DFT results

1. reaction Pt(MeCp)(CH3)3(g) + 2 SiH3Cl(g) → PtSi(s) + cyclo[C(CH2)CHCHCHCH](g) + SiCl2(g) + 3/2 C2H4(g) + 5 H2(g): ωB97M-V with measured sublimation enthalpies and rev-vdW-DF2's formation energy of the solid (remark: this method missed its lab check) reaction enthalpy at 298 K 0.78 eV
2. pristine p(2×2)-reconstructed Si(100) with buckled dimers, Si atom (in SiH3; bonded to 3 H, and to Si of the surface) of reacted SiH3(NEt2) (split into SiH3 (on Si) and C4H10N (on Si)), adsorbed at an areal density of 0.85/nm²: r2SCAN ΔSCF on r2SCAN+rVV10 geometries (remark: not checked against measurements; other products may be lower) core-level Si 2p3/2 binding-energy shift (relative to Si bonded to 3 H and N in gaseous SiH3(NEt2)) -1.58 eV, initial-state part of the Si 2p3/2 shift (relative to Si bonded to 3 H and N in gaseous SiH3(NEt2)) 0.60 eV, final-state (screening) part of the Si 2p3/2 shift (relative to Si bonded to 3 H and N in gaseous SiH3(NEt2)) -2.18 eV